| compound | symmetry | system | theory | result |
|---|---|---|---|---|
| Ca4Ag3Bi8 | P-4m2 | - | BEEF-vdW | density of states within about 0.4 eV of the Fermi level 0.576 states/eV per atom |
| ordered Ta0.5Nb0.5C | R-3m | neutral Ta-on-Nb antisite, supercell of 32 atoms | LAK | density of states within about 0.4 eV of the Fermi level 0.319 states/eV per atom |
| Heusler Co2MnGa | - | Re substituting for Ga, with 25% rhenium | N12 | density of states within about 0.4 eV of the Fermi level 0.585 states/eV per atom; spin polarisation near the Fermi level 37.45 %; net spin moment of the cell 19.84 μB; largest spin moment on one atom 3.136 μB |
| beta1-Cu3Al | Fm-3m | Ir substituting for Al, 1 in 8 | GGA-PBEsol | density of states within about 0.4 eV of the Fermi level 0.288 states/eV per atom |